First-principles data

clean AlN(10-10) surface, surface N atom (bonded to 3 Al, and to Hf of the adsorbate; level with the adsorbate-free surface's top heavy atom) beside reacted Hf(NEtMe)4 (split into C9H24HfN3 (on Al and N) and C3H8N (on Al)), 0.59 nm⁻² coverage | r²SCAN on r²SCAN+rVV10 geometries (remark: other products may be lower) | Bader charge of N (ground state): -2.19 e | Bader charge of N (with the core hole, counting its charge): -1.66 e